Computed values

pristine Cu(100), N atom (in N2; bonded to N) of reacted N2O (split into N2 (on Cu) and O (on Cu)), 0.99 nm⁻² coverage; r2SCAN ΔSCF on r2SCAN+rVV10 geometries (remark: not checked against measurements; other products may be lower); core-level N 1s binding-energy shift (relative to N bonded to N and O in gaseous N2O, after adding the adsorbate-free surface's work function): -8.34 eV; initial-state part of the N 1s shift (relative to N bonded to N and O in gaseous N2O, after adding the adsorbate-free surface's work function): -2.84 eV; final-state (screening) part of the N 1s shift (relative to N bonded to N and O in gaseous N2O, after adding the adsorbate-free surface's work function): -5.50 eV
α-cristobalite SiO2(101) with 4.9 single silanols per nm², N atom (in C9H16HfN2; bonded to 2 C and Hf; accepting an H bond from O) of the adsorbed product of the step O-Hf(C5H5)(NMe2)2* + H → O-Hf(C5H5)(NMe2)(NMeCH2)* + H2 (earlier: HfCp(NMe2)3 binds at O-H and loses NMe2 as HNMe2), coverage 0.61 per nm²; HSE06 ΔSCF on r2SCAN+rVV10 geometries (remark: not checked against measurements; the product may have lower forms); N 1s binding-energy shift relative to gas-phase HfCp(NMe2)3 (N bonded to 2 C and Hf), averaged over 3 atoms of this kind: 0.70 eV